Calculated properties

DFT (r2SCAN) predicts that a (110) slab of Au8Sn in I4/mmm (12.5 Å thin film) has a γ_surf of 1.0 J/m^2.

SOGGA gives a (100) slab of CoTi2Ge2 in P4/mbm (9.1 Å thin film) (remark: doubtful: it includes the strain energy of another functional's geometry) a γ_surf of 2.2 J/m^2.